HSE06 hybrid DFT predicts that a neutral Ge vacancy (site 2 of 3) in Ca2Pt3NiGe4 [P-4m2] (30-atom cell, from the pure elements) (remark: doubtful: it includes the strain energy of another functional's geometry) has a defect formation energy of 1.18 eV.
DFT-LDA gives Zn_Cu in CuHf3 [P4/mmm] (1 in 8) a density of states within about 0.4 eV of the Fermi level of 0.939 states/eV per atom.
HSE06+D3(BJ) predicts that a free-standing 2D crystal of OsKOCl4 [C2/m] (2 layers) has a work function of 7.25 eV.
DFT (PBEsol) predicts that Sn2GeTe2Se2 [C2/m] has a density of states within about 0.4 eV of the Fermi level of 0.382 states/eV per atom, a shear modulus (Hill average) of 13.32 GPa, a Young's modulus (Hill average) of 36.64 GPa, a highest zone-centre vibration of the computed cell of 176.0 cm⁻¹, an energy of mixing from Sn2GeTe4 and Sn2GeSe4 in the C2/m structure of 14.54 meV/atom and a Poisson's ratio (Hill average) of 0.375.
HSE06 hybrid DFT predicts that the Al3InP4 (010) surface [Cm] (9.8 Å film) has an electron affinity of 3.66 eV.
PET-OMat-S (machine-learned potential) predicts that the WNbTa2C2 (11-20) surface [P3m1] (7.7 Å film) has a surface energy of 3.16 J/m2.
PBEsol+DMFT predicts that Hf_Ti in In2Rh3Ti [P4/mmm] (1 in 4) has a largest lasting moment of a d shell in the paramagnet of 0.085 μB and a largest instantaneous moment of a d shell of 1.520 μB.
SOGGA predicts that Nb_Ta (next to 10 Co and 2 Rh) in Co8RhTa3 [P2/m] (1 in 6) (remark: doubtful: it includes the strain energy of another functional's geometry) has a substitution energy of 0.25 eV.
HSE06+D3(BJ) gives Cd_Bi in BiSb5Te9 [P3m1] (1 in 4) a computed widest gap near the Fermi level of 0.517 eV and a computed gap between filled and empty levels of 0.000 eV.
HSE06 hybrid DFT predicts that BaGe7As10P2 [P-1] has a computed band gap of 1.24 eV.
r²SCAN+SOC gives the CuRh8 (110) surface [I4/mmm] (16.9 Å film) (remark: doubtful: it includes the strain energy of another functional's geometry) a surface energy of 2.52 J/m2.
HSE06 hybrid DFT predicts that Zn substituting for Au in LaAuO3 [P21/m] (1 in 6) (remark: doubtful: it includes the strain energy of another functional's geometry) has a substitution energy of -0.87 eV.
PET-MAD-S 1.6 (machine-learned potential) gives Bi_Tl^0 (site 1 of 2) in BiTl2YS4 [P2/m] (32-atom cell, from the pure elements) a defect formation energy of 2.03 eV.
r2SCAN meta-GGA predicts that CdBa2Se2F2 [P-4m2] has a lattice constant a of 4.290 Å and a lattice constant c of 9.549 Å.
r²SCAN+SOC predicts that the Au2ScMgSi2 (11-20) surface [P-6m2] (8.4 Å film) has a surface energy of 1.44 J/m2.
DFT (PBEsol) gives a slab model of the (010) surface of Ru2LaB2 (about 9 Å thick, with Ce for the outermost La) a computed band gap of 0.00 eV.
DFT (PBEsol) gives the (010) surface of SrZrO3 (strontium zirconium trioxide) [C2/c] (10.0 Å film) an ionization energy of 4.63 eV.
HSE06 hybrid DFT predicts that Ga_Mn (6-fold site) in SnHfMn2O6 [R3] (1 in 8) (remark: doubtful: it includes the strain energy of another functional's geometry) has a substitution energy of 2.81 eV.
DFT (PBEsol) predicts that the Pt5Cr (110) surface [P4/mmm] (7.7 Å film) (remark: doubtful) has a density of states within about 0.2 eV of the Fermi level of 1.254 states/eV per atom.
DFT (PBEsol) predicts that Ni_Cu (8-fold site) in Cu4Ag5 [I4/mmm] (12.5% Ni) has a density of states within about 0.4 eV of the Fermi level of 0.334 states/eV per atom.
v2-sregTM gives the (001) surface of NpB12 (neptunium dodecaboride) [Fm-3m] (7.4 Å film) a work function of 5.22 eV.
DFT (PBEsol) gives the (11-20) surface of CoAs2O6 [P-31m] (7.2 Å film) (remark: not the ground state) a largest spin moment on one atom of 2.521 μB.
GAM predicts that a free-standing 2D crystal of HgCdTe2 [P2_1/c] (3 layers) has a computed band gap of 0.84 eV.
HISS gives Ge_Zn^0 (5-fold site) in Ga4Zn3Sr2Ge [P-4m2] (30-atom cell) a density of states within about 0.4 eV of the Fermi level of 0.251 states/eV per atom.